1. Ge4Mo5Si12TaW2 (P4/mmm): DFT-r2SCAN net moment 0.00 μB/atom